Task: estimate the DFT code (r2SCAN) result for the Si(111) surface with 2/3 ML Br and 1/3 ML CN.
Answer: ionisation potential Ip 6.71 eV and electron affinity χs 5.95 eV

Q: What does PBEsol give for K2Li3InS4 (potassium lithium indium sulfide) (P4222, #93)?
A: The ρ is 2.61 g/cm³.

Task: estimate the VASP (PBE) result for NV⁻ in 3C-SiC with cap Ge and back Sn at (−2, 0, 0)% strain.
Answer: spin-Hamiltonian parameter D 1539 MHz, rhombic zero-field splitting 122 MHz, isotropic hyperfine coupling of ¹³C at C1 70.2 MHz and anisotropic hyperfine constant b of ¹³C at C1 21.5 MHz

Task: estimate the DFT code (PBE-D4) result for Be ZIF with F at position 2 and H at 4 and 5.
Answer: K (uniform strain) 8.44 GPa, ε(0) 2.06 and ρ 0.966 g/cm³

Q: What does r²SCAN give for Al2O3: the α-Al2O3(0001) surface with 2 Cl and 2 H added, and 1 O removed, structure 64676c?
A: The energy change from the start is -0.13 eV.

Q: What does r²SCAN give for KScMo2O8 (potassium scandium molybdenum oxide) (P-3m1, #164)?
A: The formation energy is -2.6 eV atom⁻¹.

Q: What does r2SCAN+rVV10 give for a (1 0 0) slab of TlF (thallium fluoride) (Pbcm, #57)?
A: The surface energy σ is 0.2 J m⁻².

Task: estimate the DFT code (PBEsol) result for TiN: the TiN(001) surface with 1 Al and 2 H added, structure dca672.
Answer: energy change from the start -0.64 eV

Q: What does r²SCAN give for AcB3O6 (C2/c, #15)?
A: The ρ is 5.28 g/cm³, the E_hull (compound itself excluded from the hull) is 12 meV per atom and the E_coh is 6.90 eV atom⁻¹.

Task: estimate the DFT code (r2SCAN) result for InSe with 20% GaSe, doped with 10^16.6 cm⁻³ Cd, grown at 500 °C with anion share 1.
Answer: log₁₀(p/cm⁻³) 16.56, log10 of the compensating charge concentration in cm⁻³ 12.59 and supersaturation Δμ -0.00969 eV

Q: What does r2SCAN+rVV10 give for intermetallic ThCoSn (P-62m, #189)?
A: The ρ is 10.93 g/cm³, the E_hull (compound itself excluded from the hull) is -18 meV per atom, the E_coh is 5.43 eV atom⁻¹ and the total DOS at the Fermi energy is 0.26 per eV per atom.

Q: What does r²SCAN give for a (0 0 1) slab of intermetallic Zr2Ni (I4/mmm, #139) (ISPIN = 1)?
A: The surface energy σ is 2.0 J m⁻².

Q: What does r²SCAN give for CoAlO3 (cobalt aluminum oxide) (R3c, #161) (ISPIN = 1)?
A: The ρ is 5.24 g/cm³ and the E_coh is 5.67 eV atom⁻¹.

Task: estimate the HSE06 result for HfSn2S6 (hafnium tin sulfide) (P-3m1, #164).
Answer: theoretical minimum vertical gap between the valence and conduction bands 2.52 eV

Task: estimate the r²SCAN result for PtRhF5 (platinum rhodium fluoride) (P2/c, #13).
Answer: magnetic moment 0.0 μB/atom

Task: estimate the r2SCAN+rVV10 result for Ag3TaS4 (silver tantalum sulfide) (P-43m, #215).
Answer: formation energy -0.5 eV atom⁻¹

Q: What does r2SCAN, against HSE06's band edges give for Ti on the Ta site in pyrochlore Hg2Ta2O7?
A: The donor ionization energy ΔED from the conduction band edge is 1.05 eV, the acceptor ionisation energy (EA − EV) is 1.04 eV and the deepest defect transition level, from the nearer of the VBM and CBM is 1.04 eV.

Q: What does r2SCAN+rVV10 give for TaCoGe (F-43m)?
A: The ρ is 11.52 g/cm³, the E_hull (compound itself excluded from the hull) is -187 meV per atom and the E_coh is 6.28 eV atom⁻¹.

Q: What does PBE give for a (1 0 0) slab of rutile-type RuO2?
A: The work function Φ is 5.7 eV.
When RuO2 (P42/mnm) is measured, the work function is 4.9 eV.

Q: What does r2SCAN with independent particles and HSE06's gap give for rock-salt BaS (Fm-3m, #225) (gap: HSE06, wavelength: 589, thickness: 500)?
A: The independent-particle electronic dielectric constant is 4.35.
Measurements on BaS (Fm-3m) find an electronic permittivity of 4.64 (rock-salt).

Task: estimate the r²SCAN result for intermetallic GdCoIn5 (P4/mmm, #123).
Answer: magnetic moment 0.0 μB/atom

Task: estimate the HSE06 result for Ac2HfTe5 (Pnma).
Answer: theoretical bandgap energy 1.2 eV

Task: estimate the r²SCAN result for TlBiO2 (thallium bismuth oxide) (C2/c, #15).
Answer: ρ 8.43 g/cm³, E_hull (compound itself excluded from the hull) 19 meV per atom and E_coh 3.56 eV atom⁻¹

Q: What does r²SCAN give for the (20-21) surface of AgCuO2 (P63/mmc) (remark: may be polar)?
A: The surface energy σ is 1.0 J m⁻².